Simulation summary

KCoO2 (space group P4/nmm), +2% biaxial strain in the (001) plane by PET-OMat-S (machine-learned potential) (remark: not the ground state) -> frequency of the lowest Γ-point optical mode (negative values denote imaginary frequencies) 113.2 1/cm
La2Te3 (space group R-3c) by DFT-PBEsol -> frequency of the lowest Γ-point optical mode (negative values denote imaginary frequencies) 18.31 1/cm, direction-averaged lattice contribution to the thermal conductivity at 300 K 0.669 W/m-K, lattice thermal conductivity perpendicular to the c axis at 300 K 0.611 W/m-K, κL along the c axis at 300 K 0.785 W/m-K, isotopically pure lattice thermal conductivity κ_pure at 300 K, averaged over x, y and z 0.670 W/m-K, mean electronic dielectric constant ε∞ 8.396; vs experiment: La2Te3 (Th3P4 type, I-43d): thermal conductivity 0.7 W/(m K)
HfV2O (space group Cmmm) by MACE-MPA-0 (machine-learned potential) -> frequency of the lowest Γ-point optical mode (negative values denote imaginary frequencies) 64.31 1/cm
ordered SnS1.75Se0.25 (space group R3m, #160), at 4.5 GPa by DFT-r2SCAN -> frequency of the lowest Γ-point optical mode (negative values denote imaginary frequencies) 59.59 1/cm, direction-averaged lattice contribution to the thermal conductivity at 300 K 7.791 W/m-K, lattice thermal conductivity perpendicular to the c axis at 300 K 7.572 W/m-K, κL along the c axis at 300 K 8.229 W/m-K, isotopically pure lattice thermal conductivity κ_pure at 300 K, averaged over x, y and z 7.958 W/m-K